DFT results

(2×1)-reconstructed Si0.5Ge0.5(100) surface with one H bonded to each dimer atom and 3.3 HF per nm² added afterward, recoil ejection of H from the surface, H atom 1.79 Å below the topmost atom, with 1 H-Ge bond to the surface, 3.356 eV recoil along the outward surface normal, 1.22 nm² cell, 0 K, single trajectory by r2SCAN molecular dynamics -> kinetic energy of the H along the normal (at 2.25 fs) 2.30 eV, kinetic energy of the H along the normal (at 5.28 fs) 0.97 eV, kinetic energy of the H along the normal (at 9.82 fs) 0.44 eV, kinetic energy of the H along the normal (at 16.24 fs) 0.22 eV, kinetic energy of the H along the normal (at 24.46 fs) 0.14 eV